First-principles data

formula	case	functional	remark	mean F-Ti ICOHP for added F bonded to 1 Ti [eV]	mean BO(F–Ti) by ICOBI, added F bonded to 1 Ti
anatase TiO2(101) with 2.6 HF per nm² adsorbed on the clean surface	1.16 nm² supercell	r2SCAN+rVV10	from a provisional projection	-5.82	0.85
TiN(111), with a full layer of O in the places of the next N, after adsorbing 12.9 F per nm²	0.93 nm² cell	r2SCAN+rVV10	a rebuilt layer, which a real surface needn't reach; from a provisional projection	-6.55	1.00